Computed values

low-density amorphous InGaZnO4 (5.53 g/cm³), Zn atom (neighbours O at 1.93, 1.99, 2.02 and 2.14 Å; nearest metal Zn at 2.71 Å; 3.87 Å from the defect) at an O vacancy holding one H (charge 0; as H on metal; the missing O was bonded to 2 In and 1 Ga; nearest metals Ga at 1.7 Å, In at 2.6 Å, Ga at 2.9 Å, Zn at 3.2 Å and Ga at 3.5 Å)
functional: HSE06 on r2SCAN geometries
remark: a learned potential made the glass; it may ionize in a larger cell; this form is never the stable one in HSE06
local s spin magnetization inside the PAW sphere: 0.006 electrons
p component of the local spin magnetization in the PAW sphere: 0.002 electrons
d contribution to the atomic spin moment inside the PAW sphere: 0.003 electrons